PBEsol on HSE06 geometries predicts that Co on Si's site in diamond cubic Si (space group Fd-3m) (charge -2, spin 3/2, about Td symmetry, nucleus: Si with 1 Co at 2.31 Å and 3 Si at 2.34 to 2.35 Å, 2.31 Å from the atom with the most spin, mean of 4 alike) (remark: sensitive to the k-mesh) has a net spin on the atom (in its Voronoi cell) of 0.117 electrons.